Simulation summary

HSE06 gives a HRbS(100) slab (Cmcm) (t_film = 4.9 Å) a calculated lowest direct band-gap energy E_dir of 4.079 eV.
MACE-MPA-0 (machine-learned potential) gives a FeNi₆Pd₂(010) slab (C2/m) (t_film = 5.3 Å) a surface energy γ of 2.12 J/m².
TASK predicts that Al₂As₃In (Cmc2₁) has a hole conductivity effective mass (directional harmonic mean) of 0.327 m_e.
HSEsol predicts that a MnRh₃Sc₂(100) slab (Cmmm) (t_film = 8.7 Å) has a near-Fermi-level density of states (DOS, window half-width ≈ 0.2 eV) of 0.336 states/eV per atom, a spin polarization around the Fermi energy of -14.52 % and a largest atomic spin magnetic moment of 4.515 μ_B.
PBEsol gives TiTaNi2Al2Si2 (Pmm2) a volume per atom of 13.6 Å^3/atom.
r2SCAN+SOC gives Ba₄PdZn₃ (Pmm2) a near-Fermi-level density of states (DOS, window half-width ≈ 0.4 eV) of 0.827 states/eV per atom.
PBEsol predicts that a BeSb₂Si(110) slab (I4̄2d) (t_film = 8.2 Å) (remark: doubtful) has a work function of 4.71 eV.
PBEsol gives a (001) film of MgCu4P2 (about 9 Å thick (on the ordered crystal's own axes), with Hg for the outermost Mg) a ⟨d_NN⟩ of 2.297 Å, a distance between the outermost atomic planes of 8.428 Å and a nearest-neighbour separation between a substitutional atom and the host film of 2.481 Å.